| Formula | Space group | System | Theory | Remark | Spin density integrated over the atom's Voronoi cell [electrons] |
|---|---|---|---|---|---|
| HfO2 | Pca21 | N on O's site next to N on O's site, charge -1, spin 1/2, on the O site with 3 Hf at a mean 2.10 Å and the O site with 4 Hf at a mean 2.18 Å, about C1 symmetry, nucleus: Hf with 6 O at 2.02 to 2.24 Å and 1 N at 2.17 Å, 2.17 Å from the atom with the most spin | PBEsol on HSE06 geometries | this charge is never the stable one; the electron may be partly the host's own | 0.000 |
| 4H-SiC | P63mc | Ru on Si's site, 4H polytype, charge -1, spin 1/2, on the hexagonal site of Si, about Cs symmetry, nucleus: C with 4 Si at 1.88 to 1.90 Å, 4.77 Å from the atom with the most spin | r²SCAN on HSE06 geometries | - | 0.014 |